* ordered Sn$_{0.75}$Ge$_{0.25}$O$_2$ (Pmmm), neutral H at an interstitial site (H$_\text{i}$), 24 atoms per supercell, pure elements as reference: LAK (remark: doubtful: it includes the strain energy of another functional's geometry) E$_f$ 1.26 eV
* alpha-Sn, neutral vacancy (v$_\text{Sn}$), 32 atoms per supercell, pure elements as reference: PBE+U (remark: doubtful: it includes the strain energy of another functional's geometry) E$_f$ 1.95 eV; vs observed: Sn (I41/amd): vacancy formation energy = 0.51 eV (single-vacancy assignment uncertain)
* InGa$_5$N$_6$ (Pm), neutral In on the Ga site (In$_\text{Ga}$) (site 3 of 5), 24 atoms per supercell, pure elements as reference: DFT (LDA) (remark: doubtful: it includes the strain energy of another functional's geometry) E$_f$ 1.07 eV
* coloradoite (HgTe), neutral Te vacancy defect (v$_\text{Te}$), 32-atom simulation cell, Te-rich chemical potentials: DFT (PBEsol) (remark: doubtful) E$_f$ 2.40 eV
* Zn2SSe (P3m1), neutral Zn vacancy (site 4 of 6), 48-atom cell, from the pure elements: PET-OMat-S (machine-learned potential) E$_f$ 3.22 eV
* MgSn$_2$O$_3$ (P2$_1$/m), neutral Mg on the Sn site (Mg$_\text{Sn}$) (site 1 of 2), 24 atoms per supercell, pure elements as reference: SevenNet-l3i5+D3(BJ) (machine-learned potential) E$_f$ -1.82 eV
* Ir$_3$Al (Pm-3m), neutral Ir on the Al site (Ir$_\text{Al}$), 32-atom simulation cell, Ir-rich chemical potentials: DFT (LDA) (remark: doubtful: it includes the strain energy of another functional's geometry) E$_f$ -0.64 eV
* ordered Sn$_{1.5}$Ge$_{1.5}$N$_4$ (Pm), neutral N vacancy defect (v$_\text{N}$) (site 5 of 8), 28 atoms per supercell, pure elements as reference: DFT (LDA) (remark: doubtful: it includes the strain energy of another functional's geometry) E$_f$ 2.63 eV
* AlB3N2P2 (Cm), neutral P vacancy (3-fold site), 32-atom cell, from the pure elements: DFT (LDA) (remark: doubtful: it includes the strain energy of another functional's geometry) E$_f$ 2.13 eV
* ReMo2WSe8 (Pmm2, #25), neutral vacancy on the selenium sublattice (next to 1 Mo and 2 W), 24-atom supercell, referenced to the pure elements: rev-vdW-DF2 (remark: doubtful: it includes the strain energy of another functional's geometry) E$_f$ 2.86 eV
* InGa2AlO6 (R3), neutral Ga vacancy (site 2 of 2), 40-atom cell, from the pure elements: PBE+D3(BJ) (remark: doubtful: it includes the strain energy of another functional's geometry) E$_f$ 9.32 eV
* beta-Ge$_3$N$_4$ (P6$_3$/m), neutral N vacancy defect (v$_\text{N}$) (site 1 of 2), 28-atom simulation cell, Ge-rich chemical potentials: DFT (PBE) (remark: doubtful: it includes the strain energy of another functional's geometry) E$_f$ 2.46 eV